At the r2SCAN meta-GGA level, Cr2WMoC4 [Pmm2] shows an a-axis lattice constant of 2.738 Å, a cell parameter along the b axis of 2.820 Å and a unit cell dimension c of 9.690 Å.
At the GAM level, a beryllium dopant on a nickel site in rhombohedral nickel carbide (on 1 of 24 sublattice sites) shows a DOS within ~0.4 eV of E_F of 0.554 states/eV per atom.
According to r²SCAN+D3(BJ), Se substituting for I in a sheet of ZrS2I2 (1 in 12) (remark: doubtful: it includes the strain energy of another functional's geometry) has a substitution energy of 1.59 eV.
At the rVV10 level, a neutral sulfur vacancy defect (site 1 of 6) in HfPtS6Sn [P3m1, no. 156] (36 atoms/cell) shows a computed maximum bandgap in the neighbourhood of the Fermi energy of 0.353 eV and a computed HOMO-LUMO energy gap ΔE_HL of 0.353 eV.
At the DFT (PBEsol) level, a (001)-oriented surface of Pt8W [I4/mmm, no. 139] (7.8 Å slab) shows a DOS within ~0.2 eV of E_F of 1.149 states/eV per atom.
At the r2SCAN meta-GGA level, Cd3HgSe6Zn2 [Cm, no. 8] shows an a-axis lattice constant of 15.60 Å, a cell parameter along the b axis of 4.214 Å and a unit cell dimension c of 10.16 Å.
At the r2SCAN meta-GGA level, Cu5Pd2Rh [Fmmm, no. 69] shows an a-axis lattice constant of 5.451 Å, a cell parameter along the b axis of 5.452 Å and a unit cell dimension c of 13.70 Å.
At the HSE06 hybrid DFT level, a nitrogen dopant on a carbon site (site 2 of 2) in C3Sn2Zr5 [C2/m, no. 12] (on 1 of 9 sublattice sites) (remark: doubtful: it includes the strain energy of another functional's geometry) shows a substitution energy of -1.43 eV.
According to HISS, Sn substituting for Ga in Sc4RuCu2Ga [R-3m] (1 in 4) has a DOS within ~0.4 eV of E_F of 0.458 states/eV per atom.
At the HSE06 hybrid DFT level, a (010)-oriented surface of Ge2ScY [Pmc21, no. 26] (16.7 Å slab) (remark: doubtful: it includes the strain energy of another functional's geometry) shows a surface formation energy of 1.54 J/m².
According to HSE12s, the (100) surface of MgNiSn2 [Cmmm] (9.2 Å film) has a work function φ of 4.21 eV.
At the r2SCAN meta-GGA level, Be3HgS2Te2 [Cmm2, no. 35] shows a computed band gap of 1.00 eV.
According to PET-MAD-S 1.6 (machine-learned potential), Ga4Ge2Sc3 [P-62m, no. 189] has a formation energy of -0.56 eV/atom.
According to HSE12, AuCNi3 [Pm-3m, no. 221] has a maximum atom-resolved spin moment of 0.849 Bohr magnetons.
According to BEEF-vdW, Ge2PdTi2 [P4/mbm, no. 127] has a DOS within ~0.4 eV of E_F of 0.745 states/eV per atom.
According to HSE06 hybrid DFT, a (0001)-oriented surface of Mo4V [R-3m, no. 166] (17.9 Å slab) has a work function φ of 3.90 eV.
According to r²SCAN+SOC, a lead dopant on an arsenic site in As2CuPd7 [I4/mmm, no. 139] (on 1 of 6 sublattice sites) (remark: doubtful: it includes the strain energy of another functional's geometry) has a substitution energy of 0.97 eV.
At the HSEsol level, a (010)-oriented surface of ordered Hg0.6Zn0.4Se0.4Te0.6 [Cm, no. 8] (8.7 Å slab) shows a computed lowest direct bandgap of 1.630 eV.
At the MACE-MPA-0 (machine-learned potential) level, an arsenic dopant on a sulfur site in ordered HgS0.4Te0.6 [I-4m2, no. 119] (on 1 of 10 sublattice sites) shows a substitution energy of 0.59 eV.
At the AM05 level, a tellurium dopant on a sulfur site (next to 3 Co and 1 S) in Co3CuS8 [R-3, no. 148] (on 1 of 16 sublattice sites) (remark: doubtful: it includes the strain energy of another functional's geometry) shows a substitution energy of 0.64 eV.
According to r²SCAN-L, Al2GaN2P [P3m1, no. 156] has a DOS within ~0.4 eV of E_F of 0.068 states/eV per atom.
According to r2SCAN meta-GGA, a neutral gallium vacancy defect (site 1 of 2) in AlBGa2P4 [P3m1, no. 156] (relative to the pure elements, supercell of 32 atoms) (remark: doubtful) has a defect formation enthalpy ΔH_f of 3.93 eV.
According to r2SCAN meta-GGA, a manganese dopant on a copper site in Cu3Ir4O12 [Im-3, no. 204] (on 1 of 6 sublattice sites) has an a-axis lattice constant of 7.384 Å, a mean dopant-site bond length (CN = 4) of 1.890 Å and a change in average atomic volume of 0.958 %.
At the HSE12s level, Cs2ThH2S4 [P-1] shows a computed band gap of 3.56 eV.